{"compound": "W on Si's site near the interface of pseudomorphic Si0.75Ge0.25 on Si(001)", "system": "depth 2.0 Å in Si (interface 1), site coordinated by 4 Si", "method": "TASK", "remark": "one site in one model", "0/-1 trap level above the Si0.75Ge0.25 valence band edge [eV]": 0.75}
{"compound": "P substituting for Si, plus added H, near the interface of the HfO2/SiO2 stack on Si0.75Ge0.25(001) strained to Si", "system": "Si0.75Ge0.25 side, 7.3 Å from interface 1, i.e. the upper (001) face of Si0.75Ge0.25 meeting SiO2", "method": "HISS", "remark": "one site in one model; a metastable level in HSE06; the passivant doesn't stay bonded at the defect; the same calculation in HSE06 missed its lab check", "+2/+1 trap level above the Si0.75Ge0.25 valence band edge [eV]": 0.42}
{"compound": "germanium vacancy close to the interface between SiO2 and Si0.75Ge0.25(110) strained to the Si lattice constant", "system": "2.9 Å deep in Si0.75Ge0.25 from interface 1, site coordinated by 1 Ge and 3 Si", "method": "r²SCAN", "remark": "one site in one model; one charge is only metastable; the defect moves or rebonds away from this site; a nearby site is lower; a lower state of another sort isn't counted; not converged with the cell's size; the same calculation in HSE06 missed its lab check", "+2/+1 trap level above the Si0.75Ge0.25 valence band edge [eV]": -0.25}